Computed values

D019 Ti3Sn [P63/mmc] was studied in optB88-vdW, where its density of states N(E) averaged over approximately E_F ± 0.2 eV equals 1.097 states/eV per atom. Rh3Ru7 [P-6m2] was studied in PBE, where its density of states N(E) averaged over approximately E_F ± 0.2 eV equals 0.986 states/eV per atom. V2Ti3ZrN6 [Pmm2] (+1.6% equibiaxial strain in (001)) was studied in r²SCAN, where its calculated electronic band gap equals 0.00 eV. Within PET-OMat-S (machine-learned potential), Hf2ZrBa3O9 [P4/mmm] (+1% equibiaxial strain in (001)) is found to have a strain energy per atom of 3.072 meV/atom and a direction-averaged in-plane stress σ_ip (positive for tension) of 3.215 GPa.